First-principles data

## SnGeSi8 [Imm2], +2% uniaxial strain along [001]
SCAN+rVV10 results
volume: 21.6 Å³/atom

## Mg3NiAu2 [P4/mmm]
PET-OMat-S (machine-learned potential) results
volume: 16.7 Å³/atom